compound & symmetry & theory & result \\
\hline
MgB12C2 & Imma & G0W0 from r2SCAN & one-shot GW band gap 3.18 eV \\
PbSe$_{2}$ & I4/mcm & r²SCAN & proportion of the equilibrium crystal habit covered by {001} faces 0.0 % \\